Within HSE06 at r2SCAN's lattice, the C–Ge complex (CSi–GeSi) in low quartz (silica) (charge state 0, C1 symmetry) is found to have a mean separation of the defect's carbon atom from 4 neighbouring oxygen atoms of 1.384 Å.